Calculated properties

* Zr6PdIn (Pm-3), Pb substituting for In, 1 in 4: HSE06 substitution energy 0.0 eV
* Cu3SbSe4 (P-43m), neutral Cu vacancy, 32-atom cell, from the pure elements: r²SCAN formation enthalpy 0.6 eV
* WP2 (C2/m): HSEsol+SOC average DOS within approximately ±0.4 eV of the Fermi level 0.197 states/eV per atom
* NbTi2Si2C5 (P3m1, no. 156), N on the C site (next to 3 Si and 1 Ti), 1 in 15: MACE-MPA-0 (machine-learned potential) substitution energy -1.8 eV
* Ga4NPAs2 (P-4m2, no. 115), neutral antisite As on the P sublattice, 32-atom cell: r²SCAN mean outward relaxation of the nearest neighbours around the defect 0.059 angstrom, max. displacement of host atoms 0.059 angstrom
* ScHf3Te8 (C2/m, no. 12), neutral N interstitial, 24-atom cell: MS-PBEl average DOS within approximately ±0.4 eV of the Fermi level 0.360 states/eV per atom
* Ta2NbN3 (P63/mmc, no. 194), Ti on the Ta site, 1 in 16: mBEEF average DOS within approximately ±0.4 eV of the Fermi level 0.282 states/eV per atom
* MnSeF (P3m1, no. 156), 2D sheet, 3 layers: rVV10 average DOS within approximately ±0.2 eV of the Fermi level 0.360 states/eV per atom, near-EF spin polarization 99.74 %, largest single-site spin moment (m_max) 3.795 μ_B
* Au6Ag15Zn11Ni (Cm, no. 8): r²SCAN+rVV10 average DOS within approximately ±0.4 eV of the Fermi level 0.281 states/eV per atom
* MgZn2S3(100) surface (Cmc21, no. 36), 5.8 Å film: LAK IP 6.9 eV
* Sc4Pt2NiZn (R-3m, no. 166): mBEEF average DOS within approximately ±0.4 eV of the Fermi level 0.620 states/eV per atom
* TiSnSb(100) surface (Fddd, no. 70), 8.2 Å film: r²SCAN+D3(BJ)-ATM surface energy σ 1.3 J/m^2